Computed values

r²SCAN run on F3Li2 (R-3c) finished: density of states within about 0.2 eV of the Fermi level = 1.225 states/eV per atom
GGA-PBE run on Co2Mn3Ni (P4/mmm), +0.8% isotropic strain within the (001) plane finished: density of states within about 0.2 eV of the Fermi level = 0.786 states/eV per atom, spin polarisation near the Fermi level = 60.99 %, largest spin moment on one atom = 3.283 μB, energy relative to the unstrained cell = 1.235 meV/atom, mean in-plane stress, positive in tension = 2.174 GPa